DFT results

According to r2SCANh, chalcopyrite CuBSe2 (space group I-42d) has a volume of 17 Å³ per atom. According to r2SCAN+U, TlNi2SbO6 (space group R3) has a volume of 11 Å³ per atom. According to HSE06, Cd2CuBO4 (space group I-42m) has a volume of 12 Å³ per atom. According to PBEsol, CuZr4O2 (space group Cmcm) has a volume of 15 Å³ per atom.